Computed values

DFT-LDA predicts that CrMnS₂ in P4/mmm, tetragonal has a density of states within about 0.2 eV of the Fermi level of 0.780 states/eV per atom, a mean Fermi velocity of 5.027 10⁵ m/s, a spin polarisation near the Fermi level of -5.82 % and a largest spin moment on one atom of 3.182 μB.

rSCAN predicts that C₂CrMo in R3̄m, rhombohedral ((0001) plane strained biaxially by +1%) has a density of states within about 0.2 eV of the Fermi level of 0.414 states/eV per atom, a mean Fermi velocity of 3.815 10⁵ m/s, a spin polarisation near the Fermi level of 15.79 %, a largest spin moment on one atom of 2.402 μB, an energy relative to the unstrained cell of 2.993 meV/atom and a mean in-plane stress, positive in tension of 5.108 GPa.

DFT (PBE) predicts that TiTa in P3m1 (at 1.5 GPa) has a density of states within about 0.2 eV of the Fermi level of 1.412 states/eV per atom.

DFT (PBEsol) predicts that MoN₂Ti in P6̄m2, hexagonal has a density of states within about 0.2 eV of the Fermi level of 0.431 states/eV per atom, a mean Fermi velocity of 4.775 10⁵ m/s, a shear modulus (Hill average) of 67.46 GPa, a Young's modulus (Hill average) of 187.0 GPa, an elastic constant C11 of 348.2 GPa and an elastic constant C12 of 296.6 GPa.

DFT (PBE) gives CdMg₂S₄Sn in P4/mmm, tetragonal a density of states within about 0.2 eV of the Fermi level of 0.073 states/eV per atom.

DFT (PBE) predicts that fluorite-type CoSi₂ in Fm3̄m, cubic ((001) plane strained biaxially by -1.5%) has a density of states within about 0.2 eV of the Fermi level of 0.349 states/eV per atom, a mean Fermi velocity of 7.332 10⁵ m/s, an energy relative to the unstrained cell of 3.727 meV/atom and a mean in-plane stress, positive in tension of -3.011 GPa.

PBE+rVV10L predicts that TaVCN in Pmm2 has a density of states within about 0.2 eV of the Fermi level of 0.672 states/eV per atom.

DFT (PBEsol) predicts that Ag₂Al₂CuIr in P4̄m2, tetragonal (under 12 GPa pressure) has a density of states within about 0.2 eV of the Fermi level of 0.320 states/eV per atom.

PBEsol+SOC predicts that a two-dimensional (2D) nanosheet of GaNbSe₂Te₂ has a density of states within about 0.2 eV of the Fermi level of 0.503 states/eV per atom.

DFT (PBEsol) gives B₄FeMnW₄ in P4/m, tetragonal a density of states within about 0.2 eV of the Fermi level of 0.444 states/eV per atom, a spin polarisation near the Fermi level of -16.16 % and a largest spin moment on one atom of 1.667 μB.

DFT (PBE) predicts that N₃Ta₂Zr in P6̄, hexagonal has a density of states within about 0.2 eV of the Fermi level of 0.231 states/eV per atom.

DFT (PBE) gives AgCl₆Cs₂P in P4/mmm, tetragonal (under 6 GPa pressure) a density of states within about 0.2 eV of the Fermi level of 0.128 states/eV per atom.

DFT (PBEsol) gives B₂CoFe in Amm2, orthorhombic a density of states within about 0.2 eV of the Fermi level of 0.641 states/eV per atom, a mean Fermi velocity of 2.033 10⁵ m/s, a spin polarisation near the Fermi level of -28.91 % and a largest spin moment on one atom of 0.851 μB.

DFT (PBEsol) predicts that NbO₆Pb₂Zr in P4mm, tetragonal ((001) plane strained biaxially by +1.2%) (remark: doubtful: the average over energy may be far from the value at the Fermi level itself, and can even change the other way) has a density of states within about 0.2 eV of the Fermi level of 0.318 states/eV per atom.

r2SCAN meta-GGA gives Ti3IrSi4 in Pm a density of states within about 0.2 eV of the Fermi level of 0.491 states/eV per atom.

DFT (PBEsol) gives B₄N₃P in Pmm2, orthorhombic (uniaxially strained by +3.6% along [010], zero transverse strain) a density of states within about 0.2 eV of the Fermi level of 0.018 states/eV per atom, an energy relative to the unstrained cell of 18.09 meV/atom and a uniaxial stress, positive in tension of 21.69 GPa.

AM05 gives CoCu in P3m1, trigonal ((0001) plane strained biaxially by -1%) a density of states within about 0.2 eV of the Fermi level of 0.822 states/eV per atom, a spin polarisation near the Fermi level of -58.25 % and a largest spin moment on one atom of 1.638 μB.

DFT (PBEsol) gives Ti2WNiSi4 in Pm (-1.2% biaxial strain in the (001) plane) a density of states within about 0.2 eV of the Fermi level of 0.438 states/eV per atom, an energy relative to the unstrained cell of 3.276 meV/atom and a mean in-plane stress, positive in tension of -3.410 GPa.

DFT-LDA predicts that Ag₂Cu₃Se₄ in P4̄3m, cubic (remark: doubtful) has a density of states within about 0.2 eV of the Fermi level of 0.728 states/eV per atom.

r2SCAN meta-GGA gives AlNi₃ in Fm3̄m, cubic (remark: doubtful) a density of states within about 0.2 eV of the Fermi level of 0.724 states/eV per atom.

DFT (PBE) gives HfVSiGe in Pmm2 (on the lattice of TiVSiGe) a density of states within about 0.2 eV of the Fermi level of 0.591 states/eV per atom.

DFT-LDA predicts that AuBiCoIn in Pmn2₁, orthorhombic has a density of states within about 0.2 eV of the Fermi level of 0.630 states/eV per atom.

DFT (PBE) predicts that AlCuLa₂ in P4/mmm, tetragonal has a density of states within about 0.2 eV of the Fermi level of 0.872 states/eV per atom and a mean Fermi velocity of 3.208 10⁵ m/s.

DFT (PBEsol) gives CuZr in Cm a density of states within about 0.2 eV of the Fermi level of 0.991 states/eV per atom.